First-principles data

HSE06+D3(BJ) predicts that a vacant O site near the amorphous HfO₂/monolayer WS₂ interface (3-coordinated site (all Hf) in amorphous HfO₂, 5.1 Å away from interface 2) (remark: one site in one model; one charge is only metastable; this method missed its lab check) has a vertical level above valence band of monolayer WS2 (charge 0 to +1) of 1.36 eV, a relaxation energy after the vertical transition (charge 0 to +1) of 0.99 eV and a mass-weighted displacement ΔQ between the charge states (+1/0) of 4.3 amu^½ Å.